{"formula": "Gd3MnAlS7", "sg": "P6_3, No. 173", "xc": "r²SCAN", "shear modulus of elasticity [GPa]": 36.6, "modulus of elasticity in tension [GPa]": 91.9, "transverse contraction ratio": 0.26, "mass density [g/cc]": 5.09, "bulk modulus of elasticity [GPa]": 62.9, "universal anisotropy": 0.17}